Compound, Symmetry, Theory, GH [GPa], E_VRH [GPa], Single-crystal elastic constant C11 [GPa], Single-crystal elastic constant C12 [GPa], Single-crystal elastic constant C13 [GPa], Single-crystal elastic constant C33 [GPa]
Pb5 S2 Se3, R-3m, PET-OMAD-S (machine-learned potential), 23.37, 60.61, 80.12, 26.83, 42.21, 64.81
Pb2 S5 Se1 Zr1, P3m1, rVV10, 11.87, 32.02, 89.66, 26.76, 24.09, 31.85